First-principles data

## barium strontium zinc phosphide BaSrZnP2 in Cmc2_1, (1 0 0) surface plane, 6.4 Å film
sX-LDA results
calculated E_g: 1.19 eV

## intermetallic Y3ScPt4Ag4 in Cm
DFT (r2SCAN) results
calculated E_g: 0.00 eV

## lithium uranium telluride Li2UTe3 in C2/m, (0 1 0) surface plane, 12.7 Å film
DFT-PBEsol results
remark: doubtful: the gap is so narrow that the bands may be crossed or inverted
calculated E_g: 0.02 eV

## CaLaS2, (110) film, about 12 Å thick ({100} on the underlying cubic axes), with Pb for the outermost Ca
PBEsol+SOC results
calculated E_g: 0.00 eV

## iridium diphosphide in P2_1/c
TPSS results
calculated E_g: 0.71 eV
experiment: optical gap = 1.1 eV (298 K)

## LiBaGaP2 in C2/m, (100) surface, 10.8 Å film
DFT (LDA) results
calculated E_g: 0.43 eV

## cesium ruthenium oxide Cs4RuO4 in I4/m
HSEsol results
remark: not the ground state
calculated E_g: 1.93 eV

## ruthenium cobalt silicide RuCo4Si5 in P4/mmm, (1 0 1) surface plane, 11.1 Å film
hybrid DFT (HSE06) results
calculated E_g: 0.00 eV

## HfMn2O3 in P-62c
DFT-PBEsol results
calculated E_g: 0.00 eV

## zirconium ditelluride in R-3m, 2D sheet, 1 layer
HSE06+D3(BJ) results
calculated E_g: 0.00 eV

## HgGaTeI in P3m1, 2D sheet, 1 layer
rVV10 results
calculated E_g: 1.29 eV

## strontium copper bismuth selenide SrCuBiSe3 in P2_1/m, (0 1 0) surface plane, 8.2 Å film
HISS+SOC results
calculated E_g: 1.71 eV

## Sc6SiSe3S2 in C2/m, (010) surface, 5.6 Å film
HSEsol results
calculated E_g: 0.00 eV

## Bi3CuSiSe7 in P6_3
HSE12 results
calculated E_g: 2.18 eV

## intermetallic FePt2Ni, thin (100)-oriented layer, about 9 Å thick, with Ru for the outermost Fe
hybrid DFT (HSE06) results
calculated E_g: 0.00 eV

## intermetallic PdCu4Zn5, thin (110)-oriented layer, about 8 Å thick
hybrid DFT (HSE06) results
calculated E_g: 0.00 eV

## lanthanum cobalt nitride LaCoN3 in C2/m, (0 1 0) surface plane, 8.0 Å film
hybrid DFT (HSE06) results
calculated E_g: 1.30 eV

## intermetallic CoRuNiGa3 in I4/mmm
DFT (r2SCAN) results
calculated E_g: 0.00 eV

## KCNS, thin (010)-oriented layer, about 13 Å thick, with Te for the outermost S
HSE06@PBE results
calculated E_g: 4.62 eV

## intermetallic Ca2NiCuSn4 in Amm2
r²SCAN+rVV10 results
calculated E_g: 0.00 eV

## In2Ga2PSb3 in R-3m
DFT-PBEsol results
calculated E_g: 0.00 eV

## lanthanum iron silicide LaFeSi2 in R-3m, (11-20) surface plane, 7.8 Å film
DFT-PBEsol results
remark: doubtful
calculated E_g: 0.00 eV

## Zr2NiZn3 in P63/mmc, (10-10) surface, 8.8 Å film
HISS results
calculated E_g: 0.00 eV

## calcium tin telluride Ca2SnTe3 in P-3m1
hybrid DFT (HSE06) results
calculated E_g: 1.77 eV

## scandium indium sulfide Sc2InS in R-3m
HISS results
calculated E_g: 0.00 eV

## intermetallic NbAu4 in I4/mmm
DFT (r2SCAN) results
calculated E_g: 0.00 eV

## nickel gallium nitride Ni6Ga2N in Fm-3m
DFT (LDA) results
calculated E_g: 0.00 eV

## intermetallic CrRu5Al4 in P4/mmm, (1 1 0) surface plane, 8.4 Å film
GAM results
remark: doubtful
calculated E_g: 0.00 eV

## Y4CTe2 in C2/m
MS-PBEl results
calculated E_g: 0.00 eV

## intermetallic Sc3Pd2Cu in P4/mmm
DFT-PBEsol results
calculated E_g: 0.00 eV

## BaNCOI in Pnma, (0 0 1) surface plane, 11.8 Å film
hybrid DFT (HSE06) results
calculated E_g: 5.00 eV

## barium palladium germanide BaPdGe in P2_13, (1 1 0) surface plane, 14.3 Å film
rev-vdW-DF2 results
calculated E_g: 0.00 eV